Relaxed structures from a DFT study of Ni on In's site at the P core of the 90° Shockley partial in InP (F-43m)

They can include metastable forms and reference structures, such as a clean host or a free molecule. Learned potentials proposed many of the starting structures, and made any amorphous part.

The defect in the dipole's cell (In287NiP288, net moment 3 μB), relaxed in r2SCAN:
576
Lattice="20.4103 -20.5032 0.021 22.9027 20.5032 -0.0398 0 0 16.707" pbc="T T T"
P 11.429 -10.67 0.02
P 21.212 -7.458 0.004
P 28.302 -7.262 0.002
In 8.958 -6.376 0.011
In 23.518 -6.4 0.002
In 30.698 -6.431 0.023
P 30.784 -3.864 0.009
P 37.695 -3.931 -0.002
P 8.856 -3.818 0.005
P 23.702 -3.834 -0.002
In 18.943 -3.004 0.001
P 19.343 -0.46 0.008
In 8.182 0.416 0
P 36.879 2.932 -0.008
P 22.066 2.986 -0.007
In 17.38 3.896 -0.006
In 24.484 3.863 -0.011
P 17.439 6.44 0.005
P 24.597 6.419 -0.006
P 31.886 6.36 0.038
In 34.312 7.249 -0.009
In 19.831 7.28 -0.005
In 27.019 7.263 -0.001
P 12.641 9.797 -0.014
P 19.84 9.831 0.003
P 27.055 9.825 -0.007
In 15.036 10.626 0.032
In 22.236 10.691 -0.011
In 29.477 10.679 0.006
P 22.184 13.249 -0.017
P 29.445 13.244 -0.018
In 17.392 14.024 -0.005
In 24.588 14.102 -0.024
In 19.641 17.494 -0.033
P 3.531 -0.443 0.051
In 31.868 3.78 0.112
P 15.006 13.175 0.088
In 14.554 0.592 0.196
In 33.185 -3.088 0.288
P 33.936 -0.617 0.901
In 12.038 0.629 1.409
P 36.009 -0.631 1.742
P 22.147 -10.582 1.846
P 12.749 -3.711 1.938
In 22.282 -13.127 2.049
In 17.539 -9.862 2.028
In 24.571 -9.823 2.048
In 20.004 -6.469 2.027
In 12.685 -6.301 2.032
P 30.052 -0.498 2.006
In 25.383 0.444 1.991
In 40.853 0.452 2.038
P 11.428 3.061 1.993
In 6.755 3.901 2.014
In 13.792 3.959 2.038
In 9.053 7.291 2.026
In 23.228 17.513 2.047
P 22.85 20.058 2.046
P 17.629 -17.507 2.087
In 20.039 -16.634 2.091
P 19.911 -14.093 2.084
P 27.076 -14.06 2.069
In 15.036 -13.264 2.092
P 15.076 -10.688 2.08
P 29.436 -10.674 2.077
In 31.846 -9.897 2.088
In 10.227 -9.771 2.112
P 31.843 -7.36 2.093
P 17.553 -7.283 2.087
P 24.72 -7.264 2.079
P 10.241 -7.182 2.097
In 27.11 -6.425 2.084
P 20.114 -3.885 2.086
P 27.229 -3.863 2.076
P 5.22 -3.823 2.099
In 36.516 -3.144 2.101
In 22.524 -2.975 2.077
In 29.622 -3.041 2.094
In 7.645 -2.943 2.129
In 15.287 -2.949 2.061
P 15.86 -0.448 2.144
P 22.942 -0.43 2.061
In 4.761 0.445 2.112
In 18.25 0.416 2.124
P 4.392 2.988 2.066
P 18.497 2.974 2.087
P 25.706 2.992 2.063
In 35.547 3.721 2.078
In 20.893 3.849 2.086
In 28.162 3.824 2.073
P 35.511 6.317 2.067
P 21 6.407 2.087
P 28.243 6.392 2.081
P 13.838 6.488 2.08
In 30.679 7.237 2.13
In 16.247 7.266 2.093
In 23.401 7.277 2.085
P 16.243 9.81 2.116
P 23.435 9.837 2.082
P 30.712 9.82 2.094
In 18.635 10.662 2.093
In 25.847 10.694 2.08
P 18.587 13.214 2.094
P 25.812 13.256 2.069
In 20.973 14.086 2.075
In 28.229 14.118 2.072
P 20.842 16.641 2.056
In 34.223 -6.541 2.223
P 7.229 -0.396 2.211
P 33.035 2.883 2.25
P 34.168 -4.003 2.41
In 32.353 0.416 2.649
P 12.177 -0.39 3.853
In 28.829 0.427 4.037
In 37.088 0.427 3.991
P 23.476 -14.063 4.14
P 25.805 -10.683 4.137
In 21.115 -9.849 4.073
P 13.879 -7.188 4.145
In 11.617 -2.899 4.092
P 26.445 -0.439 4.13
P 39.569 -0.439 4.054
In 1.143 0.443 4.149
P 14.903 2.98 4.122
P 36.853 2.969 4.147
P 7.908 3.129 4.145
In 39.293 3.842 4.126
In 10.3 3.965 4.09
P 10.253 6.496 4.12
P 24.444 16.649 4.14
In 19.641 17.526 4.132
P 21.233 -17.515 4.177
In 23.616 -16.614 4.163
P 16.279 -14.105 4.176
In 18.703 -13.243 4.167
In 25.874 -13.23 4.162
P 11.44 -10.681 4.189
P 18.688 -10.689 4.166
In 28.208 -9.867 4.155
In 13.864 -9.776 4.157
P 21.146 -7.284 4.165
P 28.245 -7.327 4.174
In 30.655 -6.595 4.187
In 16.344 -6.391 4.163
In 23.544 -6.411 4.162
In 9.034 -6.267 4.189
P 30.642 -4.07 4.166
P 37.707 -3.905 4.204
P 16.442 -3.821 4.187
P 23.688 -3.849 4.166
P 9.057 -3.656 4.189
In 3.945 -2.994 4.18
In 18.917 -3 4.166
In 26.089 -2.988 4.16
P 19.355 -0.456 4.233
P 3.554 -0.448 4.168
In 14.641 0.418 4.199
In 21.785 0.431 4.176
P 29.357 2.947 4.183
P 22.082 2.984 4.167
In 17.307 3.826 4.166
In 24.501 3.854 4.155
P 17.401 6.386 4.183
P 24.613 6.418 4.165
P 31.882 6.351 4.242
In 19.799 7.247 4.174
In 34.315 7.234 4.161
In 12.653 7.299 4.169
In 27.034 7.278 4.166
P 12.634 9.835 4.177
P 19.825 9.804 4.178
P 27.081 9.848 4.164
In 15.046 10.615 4.213
In 22.222 10.675 4.171
In 29.505 10.724 4.174
P 22.177 13.234 4.163
P 29.508 13.307 4.156
In 17.394 14.043 4.188
In 24.58 14.092 4.155
In 8.261 0.623 4.32
In 31.851 3.772 4.332
P 15.027 13.153 4.265
In 32.927 -3.126 4.49
P 32.253 -0.636 5.128
In 10.965 0.628 5.818
P 30.174 -0.632 5.949
P 36.124 -0.503 6.135
In 40.824 0.437 6.144
P 22.259 -10.68 6.232
In 24.66 -9.832 6.249
In 29.582 -3.127 6.238
In 25.355 0.458 6.246
P 4.383 3.008 6.238
P 11.418 3.092 6.196
In 20.886 3.837 6.25
In 13.84 3.874 6.237
In 28.128 3.854 6.244
P 13.826 6.425 6.246
In 9.053 7.292 6.221
P 25.809 13.245 6.242
In 20.974 14.093 6.247
In 28.225 14.103 6.241
P 20.839 16.652 6.223
In 23.226 17.524 6.224
P 22.858 20.073 6.187
P 17.605 -17.517 6.258
In 20.022 -16.652 6.262
P 19.902 -14.101 6.265
P 27.071 -14.05 6.263
In 15.079 -13.224 6.264
In 22.308 -13.234 6.256
P 15.065 -10.658 6.253
P 29.425 -10.668 6.251
In 31.833 -9.874 6.287
In 10.232 -9.777 6.277
In 17.499 -9.824 6.251
P 17.539 -7.263 6.255
P 24.704 -7.276 6.261
P 31.842 -7.335 6.3
P 10.242 -7.187 6.277
In 27.102 -6.451 6.265
In 19.968 -6.423 6.251
In 12.687 -6.314 6.256
P 20.112 -3.862 6.256
P 27.19 -3.895 6.262
P 5.212 -3.84 6.262
P 12.746 -3.72 6.26
In 36.507 -3.051 6.275
In 7.635 -2.957 6.262
In 22.532 -2.984 6.256
In 15.261 -2.927 6.294
P 7.066 -0.437 6.311
P 22.949 -0.441 6.262
In 18.106 0.417 6.298
In 4.661 0.457 6.262
P 18.478 2.966 6.255
P 25.688 3.003 6.254
In 35.641 3.844 6.276
In 6.753 3.91 6.267
P 20.997 6.399 6.259
P 28.233 6.414 6.262
P 35.56 6.403 6.252
In 16.229 7.246 6.275
In 23.402 7.266 6.252
In 30.666 7.263 6.306
P 16.236 9.794 6.301
P 23.435 9.828 6.256
P 30.71 9.838 6.268
In 18.631 10.646 6.267
In 25.848 10.683 6.252
P 18.595 13.198 6.266
In 34.234 -6.531 6.368
P 15.628 -0.38 6.402
P 33.22 2.939 6.431
P 34.192 -3.987 6.486
In 33.845 0.463 6.821
P 10.537 -0.467 8.09
In 29.125 0.434 8.192
In 37.363 0.404 8.167
In 25.882 -13.191 8.346
P 25.855 -10.645 8.349
In 28.259 -9.816 8.347
P 13.903 -7.234 8.327
In 16.349 -6.407 8.35
P 16.489 -3.849 8.344
In 26.1 -2.962 8.344
In 11.291 -2.947 8.267
P 19.352 -0.459 8.339
P 39.75 -0.455 8.275
P 26.639 -0.432 8.261
In 1.131 0.435 8.337
In 21.759 0.436 8.327
P 36.881 2.935 8.344
P 7.922 3.008 8.337
P 22.068 2.986 8.343
P 29.391 2.976 8.311
P 15.003 3.101 8.345
In 10.278 3.931 8.313
In 24.486 3.863 8.34
In 39.296 3.855 8.321
P 24.598 6.42 8.347
P 10.24 6.468 8.31
In 34.312 7.248 8.345
In 12.648 7.261 8.336
P 12.631 9.799 8.342
P 27.058 9.827 8.347
In 22.238 10.694 8.344
P 29.448 13.245 8.338
P 22.188 13.253 8.337
In 17.391 14.024 8.349
In 24.593 14.108 8.331
P 24.464 16.667 8.312
In 19.641 17.493 8.319
P 21.224 -17.519 8.35
In 23.614 -16.641 8.358
P 16.283 -14.092 8.359
P 23.501 -14.085 8.353
In 18.706 -13.238 8.359
P 11.427 -10.671 8.375
P 18.678 -10.679 8.358
In 13.858 -9.807 8.351
In 21.095 -9.829 8.356
P 21.14 -7.267 8.357
P 28.299 -7.261 8.356
In 8.963 -6.383 8.371
In 23.548 -6.404 8.355
In 30.697 -6.431 8.377
P 30.782 -3.864 8.363
P 37.696 -3.931 8.351
P 8.862 -3.822 8.374
P 23.695 -3.84 8.351
In 3.972 -2.972 8.359
In 18.939 -3 8.351
P 3.576 -0.425 8.388
In 8.17 0.448 8.427
In 17.384 3.893 8.353
P 17.44 6.437 8.36
P 31.886 6.359 8.391
In 19.831 7.281 8.35
In 27.02 7.265 8.353
P 19.841 9.832 8.357
In 15.03 10.626 8.387
In 29.481 10.68 8.36
P 15.005 13.174 8.442
In 31.867 3.78 8.466
In 33.184 -3.089 8.642
In 14.551 0.587 8.553
P 33.935 -0.617 9.255
In 12.064 0.6 9.829
P 36.008 -0.63 10.094
P 12.767 -3.731 10.291
In 25.382 0.444 10.345
P 17.628 -17.507 10.439
In 20.039 -16.641 10.443
P 19.913 -14.092 10.446
P 27.063 -14.04 10.43
P 15.048 -10.688 10.448
P 29.421 -10.664 10.444
In 31.837 -9.896 10.448
P 31.842 -7.359 10.447
P 24.717 -7.265 10.444
In 27.113 -6.422 10.44
In 12.691 -6.314 10.391
P 27.226 -3.862 10.431
In 22.525 -2.975 10.437
In 29.62 -3.04 10.448
In 15.299 -2.943 10.419
P 30.05 -0.498 10.36
P 22.94 -0.429 10.411
In 40.859 0.451 10.383
P 4.375 2.998 10.434
P 11.423 3.04 10.376
P 18.509 2.971 10.441
P 25.706 2.992 10.416
In 35.548 3.721 10.432
In 28.162 3.823 10.426
In 6.732 3.922 10.403
In 13.787 3.947 10.407
In 20.9 3.851 10.438
P 35.512 6.317 10.421
P 21.004 6.409 10.44
P 28.244 6.392 10.434
P 13.836 6.478 10.438
In 9.045 7.301 10.396
In 16.244 7.262 10.448
In 23.405 7.279 10.438
P 23.438 9.839 10.435
P 30.715 9.82 10.449
In 18.633 10.661 10.446
In 25.85 10.696 10.433
P 18.587 13.214 10.447
P 25.815 13.259 10.423
In 20.973 14.086 10.428
In 28.232 14.123 10.429
P 20.842 16.643 10.408
In 23.229 17.514 10.399
P 22.86 20.061 10.382
In 15.038 -13.267 10.452
In 22.317 -13.225 10.453
P 22.268 -10.672 10.477
In 10.23 -9.771 10.473
In 17.483 -9.832 10.46
In 24.668 -9.823 10.453
P 17.526 -7.263 10.455
P 10.244 -7.183 10.459
In 19.957 -6.422 10.459
P 20.103 -3.855 10.453
P 5.225 -3.818 10.457
In 36.515 -3.143 10.454
In 7.647 -2.92 10.497
P 15.905 -0.449 10.473
In 18.283 0.41 10.467
In 4.771 0.453 10.487
In 30.679 7.237 10.484
P 16.241 9.807 10.468
In 34.223 -6.541 10.577
P 7.22 -0.379 10.612
P 33.035 2.883 10.603
P 34.167 -4.002 10.763
In 32.352 0.416 11.003
P 12.325 -0.426 12.207
In 37.092 0.427 12.342
In 11.648 -2.893 12.445
P 39.574 -0.437 12.402
In 28.827 0.427 12.393
P 21.224 -17.516 12.533
P 16.28 -14.104 12.534
In 18.705 -13.243 12.541
In 25.871 -13.225 12.537
P 18.689 -10.688 12.543
In 28.205 -9.863 12.54
In 13.865 -9.777 12.541
P 21.145 -7.282 12.541
P 28.244 -7.323 12.531
P 13.881 -7.19 12.513
In 30.655 -6.593 12.542
In 23.543 -6.411 12.538
In 9.037 -6.244 12.547
P 30.642 -4.069 12.52
P 23.686 -3.848 12.525
In 3.938 -2.99 12.535
In 26.088 -2.988 12.519
P 3.532 -0.448 12.52
P 26.441 -0.438 12.486
In 1.131 0.442 12.499
In 21.79 0.431 12.533
P 29.356 2.947 12.537
P 14.923 2.97 12.475
P 22.086 2.985 12.52
P 36.854 2.969 12.5
P 7.869 3.113 12.496
In 17.314 3.827 12.518
In 39.295 3.843 12.483
In 24.503 3.855 12.509
In 10.258 3.951 12.472
P 17.407 6.386 12.535
P 24.615 6.419 12.518
P 10.249 6.49 12.475
In 19.802 7.248 12.527
In 34.315 7.234 12.517
In 12.647 7.293 12.526
In 27.035 7.279 12.519
P 12.634 9.831 12.529
P 19.826 9.804 12.53
P 27.083 9.849 12.517
In 22.222 10.675 12.523
In 29.507 10.728 12.527
P 22.176 13.233 12.515
P 29.514 13.312 12.51
In 17.394 14.043 12.541
In 24.578 14.092 12.509
P 24.439 16.647 12.492
In 19.641 17.527 12.484
In 23.608 -16.617 12.55
P 23.474 -14.063 12.569
P 11.44 -10.682 12.552
P 25.803 -10.678 12.567
In 21.116 -9.849 12.634
In 16.343 -6.388 12.558
P 37.707 -3.905 12.556
P 16.443 -3.818 12.552
P 9.069 -3.634 12.551
In 18.918 -2.997 12.55
P 19.362 -0.454 12.596
In 14.72 0.397 12.552
P 31.882 6.351 12.596
In 15.044 10.613 12.565
P 15.027 13.152 12.618
In 8.351 0.598 12.731
In 31.851 3.771 12.686
In 32.927 -3.125 12.843
P 32.254 -0.635 13.481
In 10.84 0.593 13.986
P 30.175 -0.631 14.303
P 36.128 -0.503 14.487
In 40.82 0.437 14.498
P 11.43 3.038 14.527
P 22.851 20.072 14.541
P 17.604 -17.518 14.614
In 20.021 -16.646 14.62
P 19.9 -14.102 14.63
P 27.069 -14.054 14.63
In 15.079 -13.22 14.626
P 15.093 -10.655 14.624
P 29.436 -10.67 14.616
In 31.84 -9.874 14.642
In 10.228 -9.774 14.634
P 17.564 -7.279 14.625
P 24.706 -7.274 14.628
P 10.24 -7.184 14.63
In 27.098 -6.451 14.622
In 12.685 -6.31 14.62
P 20.119 -3.887 14.626
P 27.192 -3.895 14.617
P 5.203 -3.849 14.612
P 12.747 -3.722 14.625
In 29.582 -3.126 14.593
In 36.508 -3.051 14.628
In 22.529 -2.983 14.619
In 7.612 -2.924 14.612
P 22.943 -0.438 14.623
In 4.615 0.44 14.638
In 25.351 0.458 14.604
P 4.372 2.994 14.609
P 18.484 2.97 14.61
P 25.687 3.004 14.609
In 20.89 3.837 14.604
In 35.642 3.844 14.631
In 6.741 3.905 14.606
In 13.82 3.86 14.574
In 28.127 3.854 14.599
P 13.832 6.415 14.593
P 20.998 6.399 14.612
P 28.233 6.414 14.616
P 35.561 6.403 14.606
In 16.228 7.244 14.624
In 9.049 7.291 14.572
In 23.402 7.265 14.605
P 23.434 9.826 14.608
P 30.708 9.838 14.622
In 18.631 10.646 14.619
In 25.846 10.679 14.604
P 18.593 13.197 14.619
P 25.805 13.24 14.595
In 20.972 14.092 14.6
In 28.22 14.1 14.591
P 20.835 16.651 14.577
In 23.222 17.523 14.577
In 22.275 -13.137 14.661
In 17.554 -9.851 14.684
In 24.563 -9.832 14.658
P 31.844 -7.334 14.653
In 20.013 -6.466 14.684
In 34.235 -6.531 14.721
In 15.258 -2.927 14.659
P 6.979 -0.437 14.652
In 18.123 0.422 14.665
In 30.666 7.264 14.659
P 16.238 9.793 14.651
P 34.193 -3.987 14.839
P 15.657 -0.385 14.775
P 33.221 2.94 14.784
P 22.139 -10.59 14.864
In 33.848 0.464 15.174
P 10.563 -0.443 16.358
In 29.126 0.437 16.546
In 37.364 0.403 16.522
In 11.276 -2.91 16.611
P 39.751 -0.455 16.632
P 26.642 -0.429 16.615
In 10.284 3.917 16.612
P 21.219 -17.52 16.709
In 23.606 -16.629 16.711
P 16.279 -14.097 16.714
P 23.492 -14.08 16.711
In 18.695 -13.209 16.713
In 25.872 -13.188 16.703
P 18.878 -10.679 16.712
P 25.854 -10.644 16.707
In 13.862 -9.807 16.707
Ni 20.993 -9.754 16.709
In 28.251 -9.816 16.701
P 13.906 -7.231 16.685
In 16.361 -6.417 16.706
P 16.491 -3.854 16.704
In 3.963 -2.981 16.705
In 26.101 -2.959 16.698
In 1.104 0.435 16.704
In 21.752 0.436 16.692
P 7.932 2.986 16.665
P 29.392 2.978 16.665
P 15.001 3.104 16.688
In 39.295 3.855 16.677
P 10.247 6.456 16.651
In 12.65 7.257 16.676
P 24.455 16.659 16.665
